Computed values

Compound, Case, Functional, Remark, Result
TaN(001)/m-HfO₂(001)/TaN(001) stack, "O on N's site (in the electrode's outer plane; nearest its centre are O at 0.0 Å, Ta at 2.1 Å and Ta at 2.2 Å) in a stack", PBEsol on r2SCAN geometries, "atoms' shifts narrowly missed their lab check; one small model of the interface; the stack has a lower, rebuilt form", "initial-state Ta 4f binding energy shift due to the defect, for a single atom 2.1 Å from the defect centre 0.29 eV; initial-state Ta 4f binding energy shift due to the defect, for a single atom 2.2 Å from the defect centre 0.08 eV; initial-state Ta 4f binding energy shift due to the defect, for a single atom 2.3 Å from the defect centre 0.13 eV; initial-state Ta 4f binding energy shift due to the defect, for a single atom 2.4 Å from the defect centre 0.03 eV; initial-state Ta 4f binding energy shift due to the defect, for a single atom 2.5 Å from the defect centre -0.06 eV; initial-state O 1s binding energy shift due to the defect, for a single atom 2.8 Å from the defect centre 0.07 eV"
sandwich of non-crystalline Al₂O₃ between TaN(001) slabs (oxygen content raised by 4.8 atoms per nm²), "interstitial O (3.3 Å into the electrode from the electrode's outer plane; nearest its centre are O at 0.0 Å, Ta at 2.0 Å and Ta at 2.0 Å) in a stack", PBEsol on r2SCAN geometries, "atoms' shifts narrowly missed their lab check; one small model of the interface; the stack has a lower, rebuilt form; includes a wider rearrangement of the stack", "defect-induced Ta 4f core-level binding energy shift (initial-state approximation, mean of 2 atoms at 2.0 Å from the defect centre, lower-valued of 2 groups there) -0.06 eV; defect-induced Ta 4f core-level binding energy shift (initial-state approximation, mean of 2 atoms at 2.0 Å from the defect centre, higher-valued of 2 groups there) 0.05 eV; initial-state N 1s binding-energy shift caused by the defect (mean over 2 atoms 2.3 Å from the defect's centre, the 3rd highest in value of 3 sorts there) -1.04 eV; initial-state ΔBE(N 1s) due to the defect (single atom, 2nd highest ΔBE of 3 site types 2.3 Å from defect center) -0.88 eV; initial-state contribution to the defect-induced N 1s binding-energy shift ΔEB of an individual atom 2.3 Å from the defect center (algebraically largest of 3 distinct shifts at that distance) -0.66 eV; initial-state Ta 4f binding energy shift due to the defect, for a single atom 3.3 Å from the defect centre 0.08 eV"